First-principles data

LiCu3V2F12 [No. 65] was studied in PBE+U, where its unit-cell parameter a equals 6.617 Å, its unit cell dimension b equals 7.268 Å and its lattice constant c equals 9.350 Å.

HfZrO4 [Pc] was studied in HSE03, where its computed band-gap energy equals 5.12 eV.

Nb2Mo2SSe7 [No. 156] was studied in PBE+D3(BJ), where its mean atomic volume equals 20.1 Å³ per atom.

HfOS [P213] was studied in PET-MAD-S 1.6+D3(BJ) (machine-learned potential), where its mean atomic volume equals 15.1 Å³ per atom.

Zr2CN [No. 164] was studied in PBE, where its ΔHf equals -1.36 eV atom⁻¹.

Within PBEsol, a 2D form of HfPt3Se8 (+0.8% equibiaxial in-plane strain) is found to have an E_vac − E_VBM of 5.32 eV.

KMgSb [No. 129] (-2% (001) biaxial strain) was studied in HSE06@PBE, where its computed min. direct gap equals 1.856 eV.

Ba2SrTi3O9 [No. 38] (-0.5% (001) biaxial strain) was studied in PBEsol (remark: doubtful), where its directionally averaged hole effective mass (harmonic mean) equals 1.172 m_0.